Calculated properties

When chalcopyrite copper gallium diselenide is calculated with r2SCAN, the energy spacing of the two uppermost valence bands is 0.03 eV.

When hexagonal Ba2IrO6 (barium iridium oxide) (P63mc, hexagonal) is calculated with HSE06, the calculated spin-resolved band gap (one channel) is 1.62 eV.

We ran r2SCAN shifted to the HSE06 gap on monoclinic Ba2YPaO6 (barium yttrium protactinium oxide) (C2/m, monoclinic) and found that its long-wavelength refractive index is 1.93, its high-frequency dielectric constant is 3.72, its n at 589 nm is 1.96, its double refraction at long wavelengths is 0.020, its birefringence at 589 nm is 0.022 and its Abbe no. is 46.

When tetragonal Ba-Pd-Au-Al compound BaPdAuAl2 (P4/nmm, tetragonal) is calculated with r2SCAN, the interband part of Im ε(ω) at a photon energy of 3 eV is 5.3 and the interband part of Im ε(ω) at a photon energy of 5 eV is 6.0.

We ran r2SCAN+rVV10 on monoclinic LiNpCl5 (lithium neptunium chloride) (C2/c, monoclinic) and found that its neptunium site moment is 2.85 Bohr magnetons.

We ran r2SCAN on tetragonal W-Pt-Cu compound WPt6Cu (P4/mmm, tetragonal) (remark: metallic, and in good metals electrons carry most of the heat) and found that its Pugh's ductility index (B/G) is 2.52, its P-wave velocity VP is 4.58 km/s, its transverse sound velocity is 2.34 km/s, its Debye sound velocity vD is 2.62 km/s, its Debye temperature is 317 K and its minimum lattice thermal conductivity is 0.85 W/m·K.

When monoclinic Sr2Pd3Sb2 (strontium palladium antimonide) (C2/m, monoclinic) is calculated with r2SCAN, the DOS at EF with SOC is 0.40 per eV per atom.

When orthorhombic Ni-Al compound Ni5Al2 (Cccm, orthorhombic) is calculated with r2SCAN, the heat of formation is -0.36 eV atom⁻¹.

We ran r2SCAN+U+rVV10 on rhombohedral CsK2VCl6 (cesium potassium vanadium chloride) (R3, rhombohedral) and found that its μ_0M_s is 0.073 T.

When trirutile magnesium bismuthate is calculated with r2SCAN, the density-of-states mass of conduction electrons is 0.18 mₑ, the CB effective density of states at room temperature is 1.9e+18 cm^-3, the energy difference between the first and second conduction bands is 2.00 eV, the effective mass of a hole (m*h) is 1.7 mₑ, the effective hole mass for density of states calculations is 1.6 mₑ and the effective DOS Nv (T = 300 K) is 5.3e+19 cm^-3.

We ran r2SCAN on orthorhombic Fe4AlGe (iron aluminum germanide) (Pmc21, orthorhombic) and found that its occupation n_4p per Ge atom is 3.2 and its occupied Ge 4p band center relative to the Fermi level is -4.61 eV.

We ran r2SCAN on the 121Sb Mössbauer spectrum of Hf3NiSb7 (Pnma) and found that its average isomer shift relative to InSb is -0.08 mm/s.

When tetragonal Pt-Mn-Al compound Pt2MnAl (P4/mmm, tetragonal) is calculated with r2SCAN, the reflection dip wavelength λ_dip is 420 nm and the reflectance at the dip is 53 %.

We ran r2SCAN on hexagonal TiFeSi (titanium iron silicide) (P-62m, hexagonal) and found that its electric field gradient Vzz at Ti is 0.79 ×10²¹ V/m², its electric field gradient asymmetry η at the titanium nucleus is 0.52, its size of the Ti NMR quadrupolar coupling CQ is 4.75 MHz, its Ti NQR frequency ν_NQR (highest line) is 0.989 MHz, its electric field gradient Vzz at Fe is -1.68 ×10²¹ V/m² and its electric field gradient asymmetry η at the iron nucleus is 0.99.

When rhombohedral CaLa2SnO6 (calcium lanthanum tin oxide) (R-3, rhombohedral) is calculated with r2SCAN, the calculated Eg is 4.81 eV.

When triclinic BGGS (BaGa2GeS6) (P1, triclinic) is calculated with r2SCAN + SOC, the valence-band spin-splitting energy is 10 meV and the spin-splitting energy ΔE (CB) is 4 meV.